Computed values

Crystal	Case	Functional	Remark	Result
CrB-type ZrAl	b > c > a	PBEsol + Boltzmann transport with electron-phonon scattering	the same calculation in r2SCAN missed its lab check	a-axis phonon-limited resistivity at 295 K 20.2 μΩ-cm; phonon-limited electrical resistivity along b at 295 K 56.5 μΩ-cm; ρ_ph along the c axis at 295 K 46.2 μΩ-cm; phonon-limited electrical resistivity at 295 K from the direction-averaged conductivity 33.8 μΩ-cm; electron mean free path λ at 295 K, from the ρλ product and the phonon-limited resistivity 3.98 nm
gas-phase negative ion formation via e⁻ + SiHF₂Cl → SiHFCl⁻ + F	-	ωB97M-V//ωB97X-D3(BJ)	not checked against measurements	thermochemical onset at 0 K 4.68 eV
SiF adsorbed on Pt(111)	cell cross-section 1.29 nm^2	optB88-vdW//rev-vdW-DF2	the surface itself rearranges; at best metastable in rev-vdW-DF2; may be far too high, as forms that rebuild the surface were set aside	adlayer energy of formation normalized per adsorbate, 9.3 adsorbates per nm², reference gases HF, SiH₄ and H₂ -2.74 eV; adlayer energy of formation normalized per adsorbate, 10.1 adsorbates per nm², reference gases HF, SiH₄ and H₂ -2.60 eV
methylated amorphous SiO2 (a model of SiOCH), with 2.8 Si-CH3 and 1.4 OH per nm²	reaction O-[C4H12NSi]* + MoO2Cl2 → O-MoOCl2(O[C4H12NSi])* at a full inhibitor layer of bis(dimethylamino)dimethylsilane (bound by SiMe2(NMe2)2 + H* → SiC4H12N* + C2H7N; 0.7 per nm²), 1.45 nm² cell, gas at 10 Pa	transition-state theory on r2SCAN+rVV10	not checked against measurements; from a constrained structure, not a true saddle; one patch of a glass that a learned potential made; the slab may have a lower form; with estimated vibrations	base-10 logarithm of the Arrhenius A factor for reaction from the adsorbed precursor state in s⁻¹ at 400 °C 12.5; log10(k/s⁻¹) from the adsorbed state at 400 °C 0.6
N at the Σ3 (111)[1-10] symmetric tilt grain boundary (coherent twin) in fcc Rh	interstitial, 1.33 solute atoms per nm²	PBEsol + Landauer transport	the same calculation in r2SCAN missed its lab check on pure metals' clean boundaries; the solute hardly binds there; the solute's site lies off the boundary plane; may not be converged	additional specific resistance due to the solute 0.0427 fΩ m²; AR 0.121 fΩ m²; R̄ 21.0 %; Landauer–Büttiker conductance per unit area 1.740 ×10¹⁵ S/m²
initially bare wurtzite ZnO(10-10), after adsorbing 4.5 H per nm²	reaction H(g) → H(surface), 1.34 nm² cell	HSE06//r2SCAN+rVV10	not checked against measurements	average reaction energy from zero to this coverage -2.43 eV
interstitial O at the coincidence interface of Al-terminated θ-CuAl2(001) with Ti(0001)	1 solute per 1.08 nm², 3:15 surface unit cell match, twist angle 15°, Ti strain 0.1% and -3.6%	RPBE	not checked against measurements; an idealized interface, with no sites tried inside the Ti; the partner has distorted; the interface was relaxed in a higher electronic state	segregation energy for the energetically preferred site, interstitial solute in bulk CuAl₂ as reference (negative = stable segregation) -1.21 eV
CH₃CH* dissociation to CH₃* and CH* on the mixed Ni/Si termination of NiSi(010) (b < a < c setting)	-	r2SCAN+rVV10//rev-vdW-DF2	not checked against measurements	ΔE_rxn (species adsorbed separately) -0.27 eV
isolated system of one neutral silicon atom and one neutral xenon atom	lowest unrestricted SCF solution located	scalar-relativistic r2SCAN	-	expectation value of the S² operator with the atoms 1.2 Å apart 2.02; expectation value of the S² operator with the atoms 1.3 Å apart 2.02; expectation value of the S² operator with the atoms 1.4 Å apart 2.02; expectation value of the S² operator with the atoms 1.5 Å apart 2.02; expectation value of the S² operator with the atoms 1.6 Å apart 2.02; expectation value of the S² operator with the atoms 1.8 Å apart 2.02
CH₃C(CH)NC adsorbate on the Co/Si-terminated CoSi(100) facet	-	rev-vdW-DF2	-	net Bader charge of the adsorbate -1.04 e; work function shift on adsorption at 1 adsorbate per 1.17 nm² -0.25 eV; top harmonic vibrational frequency of the adsorbed species 3040 cm^-1
PH3 adsorbed on Ir(111), with a quarter layer of O in fcc hollows (2×2)	coverage 0.98 per nm², intact	RPBE	not checked against measurements; at best metastable, as a reacted form is lower in r2SCAN+rVV10	adsorption energy, defined as E(adsorbate/surface) − E(surface) − E(free adsorbate) -1.37 eV
bare (110) face of tungsten	reaction MoCl5 → MoCl4* + Cl* at a full inhibitor layer of trimethoxy(phenyl)silane (bound by SiPh(OMe)3 → SiC9H13O3* + ½ H2; 1.3 per nm²), less one molecule per cell,, lateral cell area 1.48 nm², under 10 Pa of gas	transition-state theory on r2SCAN+rVV10	not checked against measurements; an unconfirmed saddle; with estimated vibrations	Arrhenius parameter E_a for the rate constant from the adsorbed state at 400 °C 0.20 eV; base-10 logarithm of the Arrhenius A factor for reaction from the adsorbed precursor state in s⁻¹ at 400 °C 13.2; log10(k/s⁻¹) from the adsorbed state at 400 °C 11.7; log10(forward TOF / s⁻¹) at 400 °C, without the back reaction 4.1
amorphous Si₃N₄ bearing 4.3 NH₂ groups and 4.3 NH groups per square nanometer	surface Si atom (bonded to 4 N; 3.6 Å below the adsorbate-free surface's top heavy atom) beside intact adsorbed Hf(NMe2)4, surface concentration Γ = 0.86 nm⁻²	r2SCAN on r2SCAN+rVV10 geometries	one small patch, and a learned potential made the glass; the surface is metastable, as it has a lower form; a bond of the surface opens	Bader charge on Si in the ground state 3.06 e; atoms-in-molecules (AIM) charge on Si with the core vacancy present and its charge counted 2.98 e
O⁻ + As(OH)⁺ ion-pair channel of gas-phase AsO(OH) under electron impact	-	CCSD(T)//ωB97X-D3(BJ)	not checked against measurements	thermochemical onset at 0 K 12.67 eV
the transition state of the gas-phase ligand exchange Ru(C2H5)Cp(CO)2 + Al(CH3)3 → Ru(CH3)Cp(CO)2 + Al(C2H5)(CH3)2	singlet path, step 1 of 2	ωB97X-D3(BJ)	-	separation of the aluminum and carbon atoms between which the reaction forms a bond 2.37 Å; Mayer bond order of the new Al–C bond made by the reaction 0.27
cubic diamond (carbon)	Rh_C defect, lowest-energy configuration for each charge state	DD-r2SCAN	the spin is unsure	(0/-1) charge transition level above the VBM 4.42 eV; pressure derivative of the (0/-1) level position above the valence-band maximum 4 meV/GPa; ∂(E_CBM − ε(0/-1))/∂P 1 meV/GPa